Simulation summary

Ga5Al2P3As4 (space group P1), Sn substituting for Al (next to 4 As), 1 in 4
functional: r2SCAN
calculated maximum bandgap in the neighbourhood of the Fermi energy: 1.321 eV
calculated electronic gap between occupied and empty levels: 0.000 eV

wurtzite-stannite Cu2ZnGeS4
functional: HSE12
calculated maximum bandgap in the neighbourhood of the Fermi energy: 2.275 eV
calculated electronic gap between occupied and empty levels: 2.275 eV
lab value: band gap = 2.02 eV (wurtz-stannite, 300 K, indirect, average or recommended value)